TlRhS₂ [R3m]
functional: BEEF-vdW
lowest zone-center optical phonon frequency (negative if imaginary): 38.86 cm^-1

Mg₃SnPb₂As₃Sb₃ [Cm]
functional: DFT (PBEsol)
lowest zone-center optical phonon frequency (negative if imaginary): 33.28 cm^-1

CuInSn [P4mm]
functional: PET-OMAD-S (machine-learned potential)
lowest zone-center optical phonon frequency (negative if imaginary): 12.41 cm^-1

BaSrPb2S4 [P2/m]
functional: DFT (PBEsol)
lowest zone-center optical phonon frequency (negative if imaginary): 37.51 cm^-1